Simulation summary

compound; space group; case; functional; result
Pt₅Au₄; No. 139; -; PBEsol; density of states within about 0.4 eV of the Fermi level 0.911 states/eV per atom
TaTiN₂; No. 150; on the lattice of TaMoN2; HSE06; calculated band gap 0.0 eV
ordered CdS₀.₈Se₀.₂; No. 160; -; r2SCAN; volume 26 Å³/atom
Cu2InAlS2Se2; C2; -; PET-OMat-S (machine-learned potential); volume 22 Å³/atom